DFT results

Tl2Ge5S6 (P21) / r²SCAN / ion-clamped dielectric constant (r²SCAN): 19.41
Ge1 O4 Sr2 (Pnma) / r²SCAN / magnetic moment per atom: 0.00 μB per atom
B12 Mg1 Si2 (Cmc2_1) / r²SCAN / magnetic moment per atom: 0.00 μB per atom
CaMg9Si10As20 (C2) / r²SCAN / V/N: 23.7 Å³/atom
CsTh2As3 (P-3m1) / rev-vdW-DF2 / mass density: 7.01 g/cm^3
Ag16FeAl7B8O32 (I-4) / r²SCAN (remark: the magnetic order is undecided) / largest atom-resolved magnetic moment: 3.64 Bohr magnetons / magnetic polarization J: 0.08 T / magnetic energy difference ΔE = E_other − EFM (lowest-energy other order): 0.0 meV per magnetic atom
Al1 Cu1 F1 O4 P1 (P-1) / r²SCAN / V/N: 10.4 Å³/atom
Cs2 La2 S3 (P-6m2) / r2SCAN+rVV10 / mass density: 4.20 g/cm^3 / ΔE vs. competing phases: 45 meV per atom / cohesive energy per atom: 4.66 eV atom⁻¹ / DOS(EF): 0.42 per eV per atom